First-principles data

Task: estimate the r2SCAN result for BaPb3O4 in P-62c.
Answer: volumetric mass density 8.140 g/cc, mean nearest-neighbour distance 2.282 Å, lattice parameter along the a axis 7.883 Å, length of lattice vector c 6.239 Å and average distance from the Pb site to its 3 nearest neighbors 2.197 Å

Q: What does r2SCAN give for CaMgSn2O6 in Pmn21?
A: The volumetric mass density is 5.642 g/cc, the mean nearest-neighbour distance is 2.085 Å, the lattice parameter along the a axis is 7.804 Å, the b-axis lattice constant is 5.589 Å, the length of lattice vector c is 5.369 Å and the average distance from the Sn site to its 6 nearest neighbors is 2.070 Å.

Q: What does PBEsol give for CuLa2OsSi4 in Amm2?
A: The volumetric mass density is 7.241 g/cc, the mean nearest-neighbour distance is 2.576 Å, the lattice parameter along the a axis is 4.099 Å, the b-axis lattice constant is 4.181 Å, the length of lattice vector c is 17.23 Å and the average distance from the Cu site to its 4 nearest neighbors is 2.394 Å.

Q: What does HSE06 give for CsInSe in P4/nmm?
A: The volumetric mass density is 4.657 g/cc, the mean nearest-neighbour distance is 3.397 Å, the lattice parameter along the a axis is 5.182 Å, the length of lattice vector c is 8.676 Å and the average distance from the In site to its 12 nearest neighbors is 3.634 Å.

Q: What does r2SCAN give for GePt4S5 in R-3m?
A: The volumetric mass density is 10.39 g/cc, the mean nearest-neighbour distance is 2.514 Å, the lattice parameter along the a axis is 3.606 Å, the length of lattice vector c is 43.15 Å and the average distance from the S site to its 6 nearest neighbors is 2.531 Å.

Q: What does r2SCAN give for CaFeMgO6Sr in F-43m?
A: The volumetric mass density is 4.026 g/cc, the mean nearest-neighbour distance is 2.043 Å, the lattice parameter along the a axis is 7.944 Å and the average distance from the Mg site to its 12 nearest neighbors is 2.814 Å.

Q: What does PBEsol give for Bi2Pd2SbSn in Cm?
A: The volumetric mass density is 9.946 g/cc, the mean nearest-neighbour distance is 2.803 Å, the lattice parameter along the a axis is 8.100 Å, the b-axis lattice constant is 4.633 Å, the length of lattice vector c is 8.186 Å and the ∠(a, c) of the conventional cell is 108.7 °.

Q: What does r2SCAN give for BCMg4 in P-3m1 (ordered, space group P-3m1, 100% unlike pairs)?
A: The volumetric mass density is 2.265 g/cc, the mean nearest-neighbour distance is 2.392 Å, the lattice parameter along the a axis is 2.946 Å and the length of lattice vector c is 23.42 Å.